Computed values

Compound; Case; Functional; Remark; Result
bare Al(111); ordered monolayer of the thiol C10H5F17S (R-SH → RS* + ½ H2, R = 1H,1H,2H,2H-perfluorodecyl); rev-vdW-DF2; this kind of calculation missed its lab check; energetically most favorable coverage on a per-molecule basis (out of 2.42, 2.9 and 3.63) 2.42 molecules/nm²
clean hexagonal La2O3(0001) slab; ordered monolayer of the thiol C18H38S (R-SH → RS* + H*, R = octadecyl, H* on a surface anion); optB88-vdW on rev-vdW-DF2 geometries; "this kind of calculation missed its lab check; at one density or more, includes a rearrangement of the surface"; energetically most favorable coverage on a per-molecule basis (out of 2.99, 3.74 and 4.99) 3.74 molecules/nm²
bare (0001)-oriented rhenium surface; ordered monolayer of the thiol C18H38S (R-SH → RS* + ½ H2, R = octadecyl); rev-vdW-DF2; this kind of calculation missed its lab check; energetically most favorable coverage on a per-molecule basis (out of 3.81, 4.36 and 5.08) 4.36 molecules/nm²
bare (110)-oriented tantalum surface; ordered monolayer of the alkyne C6H10 (R-C≡CH → RCC* + ½ H2, R = butyl); BEEF-vdW on rev-vdW-DF2 geometries; this kind of calculation missed its lab check; energetically most favorable coverage on a per-molecule basis (out of 3.72, 4.35 and 5.21) 4.35 molecules/nm²
bare (0001)-oriented cobalt surface; ordered monolayer of the phosphonic acid C18H39O3P (R-PO(OH)2 → RPO3H* + ½ H2, R = octadecyl); r2SCAN+rVV10 on rev-vdW-DF2 geometries; this kind of calculation missed its lab check; energetically most favorable coverage on a per-molecule basis (out of 3.17, 3.81 and 4.76) 3.81 molecules/nm²
bare tetragonal SrTiO3(001), TiO2-ended; ordered monolayer of the thiol C6H6S (R-SH → RS* + H*, R = phenyl, H* on a surface anion); BEEF-vdW on rev-vdW-DF2 geometries; "this kind of calculation missed its lab check; at one density or more, not every molecule is bonded to the surface; at one density or more, protons moved, so the layer isn't quite the equation's product"; energetically most favorable coverage on a per-molecule basis (out of 2.2, 3.3 and 4.95) 2.20 molecules/nm²
bare tetragonal W2N(001), of the β-Mo2N type; ordered monolayer of the thiol C8H18S (R-SH → RS* + ½ H2, R = octyl); BEEF-vdW on rev-vdW-DF2 geometries; this kind of calculation missed its lab check; most favorable packing density by energy per molecule (3.64 or 5.46) 3.64 molecules/nm²
adsorbate-free GaN(10-10); ordered monolayer of the amine C12H27N (R-NH2 → RNH2*, R = dodecyl); BEEF-vdW on rev-vdW-DF2 geometries; "this kind of calculation missed its lab check; at one density or more, protons moved, so the layer isn't quite the equation's product"; energetically most favorable coverage on a per-molecule basis (out of 2.43, 3.04 and 4.06) 3.04 molecules/nm²
pristine (0001) face of the α polymorph of Al2O3; ordered monolayer of the carboxylic acid C8H8O2 (R-COOH → RCOO* + H*, R = benzyl, H* on a surface anion); rev-vdW-DF2; "this kind of calculation missed its lab check; at one density or more, includes a rearrangement of the surface"; energetically most favorable coverage on a per-molecule basis (out of 2.56, 3.41 and 5.11) 2.56 molecules/nm²
pristine (001) facet of monoclinic-phase ZrO2; ordered monolayer of the thiol C8H18S (R-SH → RS* + H*, R = octyl, H* on a surface anion); BEEF-vdW on rev-vdW-DF2 geometries; "this kind of calculation missed its lab check; at one density or more, includes a rearrangement of the surface"; most favorable packing density by energy per molecule (2.48 or 3.73) 2.48 molecules/nm²
bare (111)-oriented iridium surface; ordered monolayer of the thiol C2H6S (R-SH → RS* + ½ H2, R = ethyl); optB88-vdW on rev-vdW-DF2 geometries; this kind of calculation missed its lab check; energetically most favorable coverage on a per-molecule basis (out of 3.93, 4.49 and 5.24) 3.93 molecules/nm²
bare (111)-oriented platinum surface; ordered monolayer of the carboxylic acid C3H6O2 (R-COOH → RCOO* + ½ H2, R = ethyl); optB88-vdW on rev-vdW-DF2 geometries; this kind of calculation missed its lab check; energetically most favorable coverage on a per-molecule basis (out of 3.75, 4.28 and 5) 5.00 molecules/nm²
adsorbate-free RuAl(110); ordered monolayer of the phosphonic acid C12H27O3P (R-PO(OH)2 → RPO3H* + ½ H2, R = dodecyl); rev-vdW-DF2; "this kind of calculation missed its lab check; r2SCAN+rVV10's magnetism here may be an artefact"; most favorable packing density by energy per molecule (3.19 or 3.99) 3.19 molecules/nm²
adsorbate-free NiAl(110); ordered monolayer of the thiol C18H38S (R-SH → RS* + ½ H2, R = octadecyl); r2SCAN+rVV10 on rev-vdW-DF2 geometries; this kind of calculation missed its lab check; most favorable packing density by energy per molecule (3.46 or 4.33) 3.46 molecules/nm²
bare (111)-oriented nickel surface; ordered monolayer of the thiol C12H23F3S (R-SH → RS* + ½ H2, R = 12,12,12-trifluorododecyl); rev-vdW-DF2; this kind of calculation missed its lab check; energetically most favorable coverage on a per-molecule basis (out of 3.21, 3.85 and 4.81) 3.21 molecules/nm²
adsorbate-free TiC(100); ordered monolayer of the thiol C6H6S (R-SH → RS* + ½ H2, R = phenyl); BEEF-vdW on rev-vdW-DF2 geometries; this kind of calculation missed its lab check; energetically most favorable coverage on a per-molecule basis (out of 3.06, 3.57 and 4.29) 3.06 molecules/nm²
bare (111)-oriented silver surface; ordered monolayer of the alcohol C4H10O (R-OH → RO* + ½ H2, R = butyl); r2SCAN+rVV10 on rev-vdW-DF2 geometries; this kind of calculation missed its lab check; energetically most favorable coverage on a per-molecule basis (out of 3.97, 4.63 and 5.56) 4.63 molecules/nm²
bare ZrN(100); ordered monolayer of the thiol C8H18S (R-SH → RS* + ½ H2, R = octyl); rev-vdW-DF2; this kind of calculation missed its lab check; energetically most favorable coverage on a per-molecule basis (out of 3.18, 3.82 and 4.77) 3.82 molecules/nm²
Si(110), with one H on each top Si atom; ordered monolayer of the alkene C12H7F17 (Si-H* + R-CH=CH2 → Si-CH2CH2R*, R = 1H,1H,2H,2H-perfluorodecyl); optB88-vdW on rev-vdW-DF2 geometries; this kind of calculation missed its lab check; most favorable packing density by energy per molecule (2.39 or 3.19) 3.19 molecules/nm²
bare (100)-oriented copper surface; ordered monolayer of the alcohol C8H18O (R-OH → RO* + ½ H2, R = octyl); rev-vdW-DF2; this kind of calculation missed its lab check; energetically most favorable coverage on a per-molecule basis (out of 3.94, 4.51 and 5.26) 5.26 molecules/nm²
bare WC(0001), ending in W; ordered monolayer of the phosphonic acid C4H11O3P (R-PO(OH)2 → RPO3H* + ½ H2, R = butyl); BEEF-vdW on rev-vdW-DF2 geometries; this kind of calculation missed its lab check; energetically most favorable coverage on a per-molecule basis (out of 3.42, 3.9 and 4.55) 4.55 molecules/nm²
bare wurtzite ZnO(10-10); ordered monolayer of the thiol C7H8S (R-SH → RS* + H*, R = benzyl, H* on a surface anion); r2SCAN+rVV10 on rev-vdW-DF2 geometries; this kind of calculation missed its lab check; energetically most favorable coverage on a per-molecule basis (out of 2.39, 2.98 and 3.98) 2.39 molecules/nm²
bare (110)-oriented tungsten surface; ordered monolayer of the carboxylic acid C8H8O2 (R-COOH → RCOO* + ½ H2, R = benzyl); rev-vdW-DF2; "this kind of calculation missed its lab check; at one density or more, a carboxylate has bent over, and binds through its carbon too"; energetically most favorable coverage on a per-molecule basis (out of 3.54, 4.04 and 4.72) 3.54 molecules/nm²
bare RuO2(110); ordered monolayer of the sulfonic acid C4H10O3S (R-SO3H → RSO3* + H*, R = butyl, H* on a surface anion); r2SCAN+rVV10 on rev-vdW-DF2 geometries; "this kind of calculation missed its lab check; r2SCAN+rVV10's magnetism here may be an artefact; at one density or more, not every molecule is bonded to the surface; at one density or more, without spin, though the layer may be magnetic"; energetically most favorable coverage on a per-molecule basis (out of 2.55, 3.4 and 5.1) 2.55 molecules/nm²